DFT results

Crystal	System	Method	Remark	Result
reaction Ru(C2H5)(Cp)* → Ru(C2H5)* + (Cp)* on Ru(10-11)	-	harmonic transition-state theory on r2SCAN+rVV10//rev-vdW-DF2	the same calculation in rev-vdW-DF2 missed its lab check on barriers; the barrier may be far too high, as the path may not begin at the reactant's lowest pose	log10 of the forward rate constant in s⁻¹ (200 °C) 4.9; log10 of the forward rate constant in s⁻¹ (300 °C) 6.2; log10 of the forward rate constant in s⁻¹ (400 °C) 7.1; log10 of the backward rate constant in s⁻¹ (300 °C, per site at unit coverages) -0.2
a free-standing (110) film of 8 cation layers cut from polar orthorhombic (Pca21) ZrO2	polar axis c, with 3 H2O taken up on each face per 37 Å² cell	r2SCAN+rVV10	not checked against measurements	mean bond length of O bound to 3 cations (at the surface) 2.10 Å; mean Bader charge of O bound to 3 cations (at the surface) -1.32 e; mean bond length of OH bound to 1 cation (at the surface) 2.11 Å; mean Bader charge of OH bound to 1 cation (at the surface) -0.69 e; mean bond length of OH bound to 2 cations (at the surface) 2.18 Å; mean Bader charge of OH bound to 2 cations (at the surface) -0.70 e
clean 2×1-reconstructed Si(001) surface with one Sn atom at the nearest like surface site to which the reaction site is not bonded	reaction GeH4(g) → GeH3* + H* (dissociative adsorption) at the two atoms of one dimer (bare Si and bare Si), 2.36 nm² surface cell	transition-state theory on r2SCAN+rVV10	this method missed its lab check on barriers	log10 of the rate of crossing the barrier in s⁻¹ (from the gas at 1 Torr, per free site, 400 °C) 3.0; log10 of the rate of crossing the barrier in s⁻¹ (from the gas at 1 Torr, per free site, 600 °C) 3.0; log10 of the rate of crossing the barrier in s⁻¹ (from the gas at 1 Torr, per free site, 800 °C) 3.0; log10 of the rate of crossing the barrier in s⁻¹ (from the gas at 1 Torr, per free site, 1000 °C) 3.1; log10 of the rate constant of crossing the barrier in s⁻¹ (from the adsorbed state, 400 °C) 9.7; log10 of the rate constant of crossing the barrier in s⁻¹ (from the adsorbed state, 600 °C) 10.3
amorphous Si3N4 with 4.3 NH2 and 4.3 NH per nm²	inhibitor layer of iodoethane (bound by EtI + H* → C2H5* + HI), 1.16 nm² cell	r2SCAN+rVV10	this method missed its lab check on layers' densities and losses; one patch of a glass that a learned potential made; the slab has a lower form; this layer may not form	reaction energy per added molecule (from 0 to 0.9 per nm²) 0.18 eV; reaction energy per added molecule (from 0.9 to 1.7 per nm²) 0.23 eV; reaction energy per added molecule (from 1.7 to 2.6 per nm²) 0.26 eV; reaction energy per added molecule (from 2.6 to 3.4 per nm²) 0.22 eV; reaction energy per added molecule (from 3.4 to 4.3 per nm²) 0.17 eV
4H-silicon carbide	oxygen–oxygen defect pair (O_C–O_C), most stable configuration of each charge state	HSE06 hybrid DFT	not checked against measurements	lowest principal value of the elastic dipole (positive if it expands the crystal) (charge 0) -7.1 eV; middle principal value of the elastic dipole (positive if it expands the crystal) (charge 0) 4.6 eV; highest principal value of the elastic dipole (positive if it expands the crystal) (charge 0) 15.3 eV
Au interstitial in a-TiSi	initially placed in the largest voids and relaxed, averaged over sites	r2SCAN meta-GGA	a learned potential made the glass	Bader charge of Au (at rest) -1.51 e; Bader volume of Au (at rest) 21.9 Å³; magnetic moment of Au (at rest) 0.0 μB; distance from Au to its nearest atom (at rest) 2.39 Å
pseudomorphic Co film on Au(110)	2 ML film	r2SCAN+rVV10	two layers have merged into one denser, buckled layer	work function 4.60 eV; shortest distance from the first layer to substrate Au 2.64 Å; Bader charge per atom of the first layer 0.17 e; magnitude of the top layer's Hirshfeld spin moment per atom 2.03 μB; top layer's d-band centre relative to the Fermi level -1.50 eV
SiCl adsorbate on PtSi(011) with Si termination, indexed with axes b < a < c	-	rev-vdW-DF2	some starts fell apart, so it may be short-lived	shortest bond from adsorbate Si to surface Si 2.41 Å; shortest bond from adsorbate Si to surface Pt 2.42 Å; Si-Cl bond length within the adsorbate 2.08 Å